Calculated properties

DFT (PBEsol) predicts that HfSi2O6 in C222 has an electron effective mass of 0.57 electron masses.